With r²SCAN with a full core hole, we obtain for an O atom (neighbours Ga at 1.89 Å (which has 5 O), Ga at 1.97 Å (4 O), Zn at 2.05 Å (4 O), Zn at 2.11 Å (4 O)) in Ga-Zn-O in the amorphous phase (Ga:Zn at. ratio 1:1) (pristine structure from quench run 7, 1 eV line broadening, absolute energy scale set by the measured peak of ZnO) (remark: not checked against measurements; a learned potential made the glass) a σ_peak (O K-edge absorption, 1st of 3 peaks) of 1.00 Mb, a cross section at the 2nd of 3 maxima in the O K-edge NEXAFS of 0.95 Mb and an O K-edge absorption cross section at the 3rd of 3 peaks of 1.06 Mb. Calculations on the reaction CH3CH2CH3* → CH3CH2CH2* + H* on Si-terminated Mo5Si3(110) with harmonic transition-state theory on optB88-vdW//rev-vdW-DF2 (remark: the same calculation in rev-vdW-DF2 missed its lab check on barriers) yield a log10 of the forward rate constant in s⁻¹ at 200 °C of 0.6, a log10 of the forward rate constant in s⁻¹ at 300 °C of 2.5, a log10 of the forward rate constant in s⁻¹ at 400 °C of 3.8, a log10(k_rev/s⁻¹) at 300 °C, per site at unit coverages of 1.6 and a log10 of the reaction probability per gas-surface collision at 300 °C of -9.2. Calculations on the F–In complex (F_{O}–In_{Sn}) in rutile O2Sn (most stable geometry for each charge state) with HSEsol (remark: the supercell may bias an open shell's anisotropy; not checked against measurements) yield a slope of defect formation energy vs. (001) biaxial tensile strain, charge state +1, Fermi level at VBM of -69 meV/% and a strain sensitivity of the charged-state formation energy at the VBM, q = +1, uniaxial tensile stress along [100], signed per unit tensile strain of -14 meV/%. With r²SCAN on HSE06 geometries, we obtain for the Hf–vacancy complex (Hf_{Al}–V_{N}) in wurtzite AlN (charge 0, spin 1, about Cs symmetry, nucleus: Hf with 4 N at 2.07 to 2.90 Å, part of the defect and with the most spin) an integrated spin magnetization in the atom's Voronoi volume of 0.675 electrons. Calculations on AlAs (F-43m) with Be on 1.56% of the Al sites (3.4×10²⁰ cm⁻³) (periodic array of neutral dopants, at the undoped r2SCAN lattice, no spin-orbit coupling) with DFT (r2SCAN) (remark: not checked against measurements) yield a VBM energy of the doped crystal relative to the pristine VBM, after alignment at the host cores of 0.052 eV, a Bloch character retained by the valence band edge of 97 %, a percentage contribution of beryllium to the valence band maximum (VBM) of 0.7 %, an EC(doped) − EC(undoped) with the host cores aligned of 0.034 eV, a retained spectral weight at the conduction band minimum (CBM) of 100 % and a Be character of the CBM of 0.4 %. Calculations on an In atom (bonded to 5 O; 3.89 Å from the defect) at an O vacancy with one H 2.1 Å away (charge -1; as H on metal; the missing O was bonded to 3 In; the metals nearest to the vacant site are In at 1.7 Å, In at 1.8 Å, In at 2.2 Å, In at 3.6 Å and In at 3.9 Å) in In-Zn-O in the amorphous phase (In:Zn at. ratio 5:1) with DFT (r2SCAN) (remark: such values missed their lab check, which had only other elements; a learned potential made the glass; the structure isn't a minimum in HSE06; metals trap two of the electrons, and in HSE06 such forms are almost never as stable as charge +1) yield a C_Q (e²qQ/h) of ¹¹⁵In of -179 MHz and an electric-field-gradient (EFG) asymmetry η of 0.56. Calculations on an ordered monolayer of the aminosilane C10H12F5NSi (O-H* + R-SiMe2(NMe2) → O-SiMe2R* + HNMe2, R = pentafluorophenyl) on OH-terminated α-Al2O3(0001) with a bridging OH density of 15.3 nm⁻² (areal density 3.41 nm⁻², 2-molecule supercell) with BEEF-vdW on rev-vdW-DF2 geometries (remark: not checked against measurements; includes a rearrangement of the surface) yield an average reaction energy per adsorbate (uncoated surface and gas as reference, negative = favourable) of 1.56 eV. Calculations on CH3NHCH2 adsorbed on Co/Si-terminated CoSi2(110) with RPBE//rev-vdW-DF2 (remark: the same calculation in rev-vdW-DF2 missed its lab check) yield a ΔE_form with CH4, NH3 and H2 gases as the energy reference of 2.01 eV. With DD-PBE0 on HSE06 geometries, we obtain for Zr incorporated on the Ga sublattice (Zr_{Ga}) in zinc-blende GaP (space group F-43m) (charge -1, spin 1, about Td symmetry, nucleus: P with 4 Ga at 2.35 to 2.36 Å, 9.74 Å from the atom with the most spin, mean of 12 alike) (remark: a mean over unlike nuclei or directions; the isotropic part lacks core polarization) a ³¹P isotropic hyperfine interaction a_iso of 2.57 MHz and an anisotropic part of the ³¹P hyperfine tensor, (A∥ − a_iso)/2 of 0.14 MHz. Calculations on a shorted capacitor of polar (Pca21) ZrO2 (001) between Ti-ended TiN(111) electrodes (8 cation planes thick, rock-salt TiN strained to fit the film, abrupt single-domain model, polarization counted from cubic fluorite, with 1/2 O removed for each outermost cation at its top interface, polarized toward the top interface) with spin-polarized r²SCAN+rVV10 on geometries relaxed without spin (remark: the same calculation in HSE06 missed its lab check; a band edge is near the Fermi level in r2SCAN+rVV10, so carriers may spill into the film; electrons in the film probably pin an interface's barrier) yield an electron Schottky barrier height with polarization pointing away from the interface of 0.83 eV, an electron barrier height for polarization directed toward the interface of 0.23 eV, a Schottky barrier for holes ΦBp (P away from the contact) of 3.59 eV and a p-type Schottky barrier with polarisation pointing towards the interface of 4.20 eV. Calculations on the V_Ti–F complex in AlCTi2 (space group P6_3/mmc) (F–Ti coordination number 3, V_Ti rearranged to V_Al + Al_Ti, vacancy E_f included, references: HF (giving off H2) for F, the pure element for Ti) with RPBE on rescaled r²SCAN geometries (remark: not checked against measurements) yield a solution energy E_sol excluding zero-point energy of 2.55 eV and a zero-point-corrected dissolution energy (zero-point term from r²SCAN) of 2.49 eV. With hybrid DFT (HSE06), we obtain for Bi on In's site in zinc-blende InP (space group F-43m) (net spin 1 μB at charge +1 and 0 μB at charge 0) (remark: such barriers missed their lab check, and real ones can be far lower) a classical electron capture barrier at charge +1 from the configuration coordinate diagram of 0.30 eV, a nonradiative electron capture barrier in the Marcus approximation, charge state +1 before capture of 0.33 eV, a classical hole-capture energy barrier from the crossing of the configuration-coordinate curves, initial charge 0 of 0.73 eV and a Marcus barrier for hole capture in charge state 0 of 0.57 eV. Calculations on an O atom (bonded to 1 Si at 1.61 Å and 1 Hf at 2.15 Å with an angle of 125°; 6.3 Å from the defect's centre; 0.7 Å into the amorphous SiO2 from the interface) at interstitial H (charge -1; 0.4 Å into the amorphous SiO2 from the interface) in a stack of (100)-oriented orthorhombic Hf0.5Zr0.5O2 on amorphous SiO2 with PBEsol ΔSCF on HSE06 geometries (remark: atoms' shifts narrowly missed their lab check; one small model of the interface; the alloy is an ordered stand-in) yield an O 1s chemical shift relative to the same atom in the absence of the defect of -0.18 eV, an initial-state part of the defect-induced O 1s BE shift (same atom, with vs. without the defect) of -0.19 eV and a final-state component of the O 1s CLS vs. the same atom in the defect-free cell of 0.01 eV. With TASK on r²SCAN+rVV10 geometries, we obtain for a shorted capacitor of polar (Pca21) ZrO2 (111) between Ru(0001) electrodes (6 cation planes thick, hcp Ru strained to fit the film, abrupt single-domain model, polarization counted from cubic fluorite, with 1/2 O added and 1/2 H added for each outermost cation at its top interface, polarized away from the top interface) (remark: the same calculation in HSE06 missed its lab check) an electron Schottky barrier height with polarization pointing away from the interface of 2.37 eV, an electron barrier height for polarization directed toward the interface of 2.26 eV, a Schottky barrier for holes ΦBp (P away from the contact) of 2.72 eV and a p-type Schottky barrier with polarisation pointing towards the interface of 2.84 eV. Calculations on a Sb vacancy (V_{Sb}) in GaSb-I (most stable geometry for each charge state) with hybrid DFT (HSE06) (remark: not checked against measurements) yield a formation enthalpy change ΔHf of the defect (q = +1, EF = E_VBM) at -1.5% hydrostatic volumetric strain of -61 meV, a formation enthalpy change ΔHf of the defect (q = +1, EF = E_VBM) at +1.5% hydrostatic volumetric strain of 44 meV, a formation energy relative to the unstrained crystal at -2% biaxial strain in the (001) plane, most stable orientation, defect charge +1, Fermi energy at the valence band edge of -180 meV, a formation energy relative to the unstrained crystal at +2% biaxial strain in the (001) plane, most stable orientation, defect charge +1, Fermi energy at the valence band edge of 118 meV, an E_form(ε = -1%) − E_form(ε = 0), uniaxial σ ∥ [110], q = +1, EF = EV, lowest-energy orientation of -56 meV and an E_form(ε = +1%) − E_form(ε = 0), uniaxial σ ∥ [110], q = +1, EF = EV, lowest-energy orientation of 14 meV. With LAK with a full core hole on r²SCAN geometries, we obtain for an O atom (neighbours Ga at 1.83 Å (which has 5 O), Zn at 2.09 Å (5 O), In at 2.10 Å (6 O)) in amorphous phase of In-Ga-Zn-O with 2:3:1 cation stoichiometry (pristine structure from quench run 5, 1 eV line broadening, absolute energy scale set by the measured peak of ZnO) (remark: not checked against measurements; a learned potential made the glass) a σ_peak (O K-edge absorption, 1st of 4 peaks) of 0.99 Mb, a cross section at the 2nd of 4 maxima in the O K-edge NEXAFS of 0.59 Mb, an O K-edge absorption cross section at the 3rd of 4 peaks of 0.62 Mb and an absolute height of the 4th of 4 oxygen K-edge XAS peaks of 0.38 Mb. With RPBE//rev-vdW-DF2, we obtain for the reaction Ru(cyclo[CCHCHCHCH])* → Ru* + cyclo[CCHCHCHCH]* on Ru/Si-terminated CsCl-type RuSi(110) precovered with 14.4 Si per nm² (A = 0.97 nm²) (remark: the surface itself rearranges; the layer rearranges into a higher form than its reference, and a lower one may exist; only an estimate, as no saddle converged) a reverse activation barrier from the separately adsorbed products of 1.65 eV. Calculations on the C–P complex (C_{O}–P_{Si}) in quartz (O2Si) (space group P3_221) (net spin moment: 2 μB for charge +1, 1 μB for charge 0) with HISS + one-dimensional multiphonon theory with HSE06 coupling (remark: such values missed their lab check badly, and real capture can be far faster) yield a σp(T = 300 K) for direct multiphonon capture of a hole at a defect of charge 0 of 1.7e-24 cm². Calculations on reacted SiMe3(NMe2) (turned into C5H16NSi (with H from the slab, with no bond to the surface)) on GaN(0001), with OH on three in four of the top Ga atoms and H2O on the rest (coverage 0.95 per nm²) with r²SCAN on r²SCAN+rVV10 geometries (remark: the slab has an unscreened polarization field; the surface is metastable, as it has a lower form; other products may be lower) yield a change in the vacuum energy level from the adsorbate-free to the adsorbate-covered surface of -1.55 eV. Calculations on the V_N–C complex in NV2 (space group P-31m) (lowest in energy of the symmetry-distinct N sites) with RPBE on rescaled r²SCAN geometries (remark: not checked against measurements; the lowest interstitial has a host atom off its site, which may take a high barrier to reach; in the undisturbed crystal it would dissolve less, bind to vacancies more strongly and perhaps move faster) yield a base-10 logarithm of the number of vacancies per host atom needed to bind half of the carbon atoms at 100 °C of -27.1, a base-10 logarithm of the number of vacancies per host atom needed to bind half of the carbon atoms at 400 °C of -15.0 and a base-10 logarithm of the number of vacancies per host atom needed to bind half of the carbon atoms at 800 °C of -9.3. With r²SCAN-D4/SMD//B3LYP-D4, we obtain for the aqueous cleavage of the Si-O bond of Si(CH3)2-O in the ring Si(CH3)2O(SiH2O) (a cluster model of a low-k organosilicate) by acid hydrolysis with H3O⁺ (1 M etchant, 3 more waters treated explicitly, associative channel) (remark: this method missed its lab check; probably too high, as the hydronium must stay beside the bond) a Δ‡G at 25 °C (greatest increase from the reactants or any preceding local minimum) of 48.1 kJ mol⁻¹ and a log10 of the pseudo-first-order Eyring rate constant per bond in s⁻¹ at 25 °C and 1 mol/L etchant of 4.4. Calculations on the reaction Pb* + CO(g) → Pb(CO)* at a top Pb atom (originally bonded to 7 F) on PbF2 (β polymorph), (111) surface (cell area 1.35 nm²) with ωB97M-V//r²SCAN+rVV10 (remark: not checked against measurements; a state may be metastable) yield a reaction energy ΔE for taking up the ligand of 1.23 eV. Calculations on Al substituting for Co at the coincidence interface of Si-terminated CoSi2(111) with Si-terminated 3C-SiC(111) (one solute atom per 1.10 nm², matched at 9:13 surface cells, rotated by 13.9°, SiC strained by 1.5% and 1.5%) with DFT (r2SCAN) (remark: this method missed its lab check; an idealized interface, with no sites tried inside the SiC; includes a transfer of charge that parted faces wouldn't have) yield a change in Griffith work of interfacial separation per solute atom (Rice-Wang, negative if embrittling), solute on the SiC fracture surface of -1.31 eV and a ΔW_sep (solute on the SiC fracture surface) of -0.19 J/m^2. Calculations on the reaction Zr* + 4 F* + 2 HBr(g) → Zr vacancy + ZrF2Br2(g) + 2 HF(g) at a top Zr atom (originally bonded to 6 F) on amorphous ZrF4 (1.39 nm² cell) with rev-vdW-DF2//r²SCAN+rVV10 (remark: r2SCAN+rVV10 missed its lab check on which materials etch; one site of one small amorphous model) yield a net reaction energy per atom removed of 2.84 eV.